Calculated properties

optB88-vdW run on alpha-WO3 (No. 130) (remark: doubtful: the cell's symmetry or starting geometry may have kept it from a lower structure) finished: calculated energy gap = 0.49 eV; vs experiment: WO3 (phase not stated): band gap = 2.7 eV (indirect, approximate)
evGW0@r2SCAN run on ZrTa3O6 (R-3) finished: calculated energy gap = 2.23 eV